DFT results

* Pd-Cu-Au compound PdCu4Au2 in P-4m2, tetragonal: SevenNet-l3i5 (machine-learned potential) energy of mixing from PdAu6 and PdCu6 in the P4/mmm structure -27.61 meV/atom
* Pd-Cu-Au compound PdCu2Au4 in P4/mmm, tetragonal: optPBE-vdW (remark: doubtful: it includes the strain energy of another functional's geometry) energy of mixing from PdAu6 and PdCu6 in the P4/mmm structure -54.41 meV/atom